Computed values

Task: estimate the r2SCAN result for ScZr2 (space group R-3m).
Answer: rigidity modulus 39 GPa and Young's modulus 100 GPa

Task: estimate the Meep, on r2SCAN with the gap of HSE06 result for SrTiN$_2$ (space group P4/nmm, #129).
Answer: 248 nm extinction ratio as a wire-grid polarizer 30.8 dB and WGP transmittance at 248 nm 46 %

Q: What does Boltzmann equation in r2SCAN+rVV10 give for MgBe2Se3 (space group Cc) (temperature: 300, grain: 20)?
A: The lattice thermal conductivity (κ$_{xx}$ + κ$_{yy}$ + κ$_{zz}$)/3 at room temperature (r2SCAN, BTE) is 19.35 W/m·K, the lowest principal lattice thermal conductivity at room temperature from the phonon Boltzmann equation with r2SCAN force constants is 18.93 W/m·K, the lattice thermal conductivity anisotropy ratio κ$_{max}$/κ$_{min}$ at room temperature (BTE, r2SCAN) is 1.05, the ⟨Γ/ω⟩ (phonon BTE, r2SCAN, 300 K) is 0.57 %, the proportion of κ$_L$ due to wave-like phonon tunnelling at room temperature (Boltzmann equation, r2SCAN) is 0.97 % and the average κ$_{lat}$ (r2SCAN+vdW, 300 K, grain size 20 nm) is 4.2 W/m·K.

Q: What does HSE06 give for Sn$_5$PoTe$_4$ (space group I4/m, #87)?
A: The theoretical band gap is 0.1 eV.

Q: What does HSE06 give for K$_2$(NO$_3$)(N$_3$) (space group P$\bar{4}$2$_1$m, #113)?
A: The theoretical band gap is 3.3 eV.

Q: What does r2SCAN give for TiAl3B8 (space group P6/mmm)?
A: The bulk modulus is 209 GPa.

Q: What does r2SCAN give for Zr$_2$AlN MAX phase?
A: The E$_{form}$ is -1.2 eV/atom.

Q: What does r2SCAN give for ThIrSb (space group P63mc)?
A: The bulk modulus is 116 GPa.

Q: What does r2SCAN+rVV10 give for TmTh$_2$Pt$_2$AgSn$_3$ (space group Amm2, #38)?
A: The rigidity modulus is 40 GPa and the Young's modulus is 108 GPa.

Q: What does Boltzmann equation in PET-MAD, on a structure that the potential relaxed and DFT didn't give for ordered ZnTe$_{0.125}$S$_{0.875}$ (space group F$\bar{4}$3m, #216) (temperature: 300)?
A: The 4ph share of the total scattering rate of heat-carrying phonons at room temperature (phonon BTE with an ML potential) is 11.4 %, the MLIP-BTE mean free path Λ$_{50}$ at 50% thermal conductivity accumulation at room temperature is 218.4 nm, the MLIP lattice thermal conductivity in the a direction at room temperature from the phonon BTE is 15.53 W/m·K, the lattice thermal conductivity along the b axis at room temperature from the Boltzmann transport equation with a machine-learning potential is 15.53 W/m·K and the c-axis phonon thermal conductivity κ$_{ph}$ at room temperature (Boltzmann transport equation, MLFF) is 15.53 W/m·K.

Task: estimate the r2SCAN result for ZnSi2B12 (space group Pnma).
Answer: theoretical direct band gap 1.69 eV

Q: What does r2SCAN give for L12 Fe$_3$Ga (space group Pm$\bar{3}$m, #221)?
A: The E$_{form}$ is -0.1 eV/atom.

Task: estimate the r2SCAN result for CaAuSn (space group F$\bar{4}$3m, #216).
Answer: net spin moment 0.0 μ_B/atom

Q: What does r2SCAN give for Ir$_2$AlSb$_3$Te$_2$ (space group Pc, #7)?
A: The ρ is 8.63 g/cm^3, the decomposition energy ΔE$_d$ (compound minus competing phases) is 89 meV atom⁻¹ and the cohesive energy (E$_{coh}$) is 4.18 eV/atom.

Q: What does HSE06, on the structure from r2SCAN give for ZnTeO$_3$ (space group Pnma, #62)?
A: The electronic contribution to the relative permittivity at the HSE06 level is 4.64.

Q: What does HSE06 give for TlF-I?
A: The average in-plane hole effective mass (HSE06) is 1.48 m_e.

Task: estimate the r2SCAN+rVV10 result for Y$_2$Ge$_2$O$_7$ (space group P4$_3$2$_1$2, #96).
Answer: net spin moment 0.0 μ_B/atom

Q: What does r2SCAN give for ScTi$_4$C$_4$O (space group P4/nmm, #129)?
A: The volume is 10 A^3/atom.

Task: estimate the r2SCAN result for a (010)-oriented surface of V$_2$Ir$_2$Ge$_7$Si$_2$ (space group Imm2, #44).
Answer: specific surface energy 1.4 J/m²

Task: estimate the r2SCAN+U result for Cs$_2$NiO$_3$ (space group Cmcm, #63).
Answer: rigidity modulus 13 GPa and Young's modulus 34 GPa

Q: What does r2SCAN+rVV10 give for Tl$_2$PdAs$_4$Se$_8$ (space group P$\bar{1}$, #2)?
A: The rigidity modulus is 9 GPa and the Young's modulus is 24 GPa.

Task: estimate the r2SCAN result for CaGe(BO$_3$)$_2$ (space group R$\bar{3}$, #148).
Answer: E$_{form}$ -2.6 eV/atom

Task: estimate the Boltzmann equation in the hybrid HSE06 result for MgSnP$_2$ (space group P$\bar{4}$m2, #115) (temperature: 300).
Answer: average κ$_L$ at room temperature (HSE06, BTE) 28.70 W/m·K, lattice contribution to the thermal conductivity at room temperature, minimized over direction (Boltzmann equation, HSE06 hybrid functional) 22.25 W/m·K, max/min LTC anisotropy at room temperature (DFT-HSE06 + BTE) 1.44, HSE06-BTE average phonon linewidth normalized by frequency at room temperature 0.67 % and relative weight of the Wigner coherence term in κ$_{lat}$ at room temperature (BTE with the HSE06 hybrid functional) 0.16 %

Q: What does a thermal average over PBEsol's bands (fitted to HSE06's) give for Rb$_2$Sn$_2$O$_3$ (space group Pmmn, #59)?
A: The m*$_h$,cond (HSE06 bands) is 0.311 m_e.

Q: What does r2SCAN+rVV10 give for the (112) surface of Sn2TeSe (space group Pmc21)?
A: The specific surface energy is 0.4 J/m².

Task: estimate the r2SCAN result for the (110) surface of Mg2PtGa (space group F-43m).
Answer: work function Φ 3.7 eV

Task: estimate the r2SCAN result for GaAlGeSiAs2 (space group P3m1).
Answer: theoretical direct band gap 1.30 eV

Task: estimate the r2SCAN result for TlInO$_2$ (space group Ima2, #46).
Answer: net spin moment 0.0 μ_B/atom

Task: estimate the r2SCAN result for LiSrPO$_4$ (space group P6$_3$, #173).
Answer: E$_{form}$ -2.9 eV/atom

Task: estimate the r2SCAN+rVV10 result for PbBi$_3$ (space group R$\bar{3}$m, #166) (non-spin-polarized).
Answer: volume 35 A^3/atom

Q: What does PBEsol give for Tb3PS2 (space group Immm)?
A: The ρ is 7.48 g/cm^3, the decomposition energy ΔE$_d$ (compound minus competing phases) is -2 meV atom⁻¹ and the Fermi-level density of states is 0.35 per eV per atom.

Q: What does r2SCAN+U give for Na$_2$CuTiO$_4$ (space group P$\bar{1}$, #2)?
A: The ρ is 4.28 g/cm^3 and the decomposition energy ΔE$_d$ (compound minus competing phases) is 30 meV atom⁻¹.